Relaxed structures from a DFT study of gaseous Mg(SiMe3)Cl; name: chloro(trimethylsilyl)magnesium

They can include metastable forms and fragments. An ion may have rearranged or come apart. Learned potentials proposed many of the starting structures.

The neutral form of Mg(SiMe3)Cl (3 C, 1 Cl, 9 H, 1 Mg and 1 Si atoms, singlet), relaxed in ωB97X-D3(BJ):
15
pbc="F F F"
Mg -2.058 0.205 -1.759
C 0.947 1.569 -0.102
Si -0.117 0.01 -0.104
C 1.012 -1.443 -0.522
C -0.742 -0.249 1.657
H 0.364 2.46 0.182
H 1.391 1.761 -1.092
H 1.773 1.464 0.622
H 1.459 -1.337 -1.524
H 0.47 -2.401 -0.495
H 1.838 -1.503 0.208
H 0.11 -0.327 2.355
H -1.374 0.589 1.993
H -1.334 -1.173 1.748
Cl -3.739 0.376 -3.166

The cation of Mg(SiMe3)Cl (3 C, 1 Cl, 9 H, 1 Mg and 1 Si atoms, charge +1, doublet), relaxed in ωB97X-D3(BJ):
15
pbc="F F F"
Mg -2.045 0.139 -1.675
C 0.935 1.637 -0.176
Si 0.116 0.008 0.136
C 0.949 -1.485 -0.577
C -0.71 -0.208 1.775
H 0.308 2.492 0.116
H 1.263 1.759 -1.219
H 1.843 1.666 0.456
H 1.276 -1.34 -1.617
H 0.334 -2.395 -0.506
H 1.859 -1.661 0.028
H 0.092 -0.298 2.532
H -1.328 0.657 2.057
H -1.314 -1.126 1.83
Cl -3.579 0.156 -3.159

The anion of Mg(SiMe3)Cl (3 C, 1 Cl, 9 H, 1 Mg and 1 Si atoms, charge -1, doublet), relaxed in ωB97X-D3(BJ):
15
pbc="F F F"
Mg 0.89 2.758 0.664
C -1.703 -0.039 0.264
Si 0.183 0.263 0.19
C 0.894 -1.072 1.357
C 0.663 -0.364 -1.55
H -1.954 -1.087 0.016
H -2.102 0.177 1.27
H -2.23 0.619 -0.448
H 0.541 -2.082 1.078
H 0.596 -0.882 2.402
H 1.997 -1.075 1.328
H 0.308 -1.399 -1.718
H 1.757 -0.354 -1.69
H 0.225 0.28 -2.331
Cl -0.064 4.256 -0.83
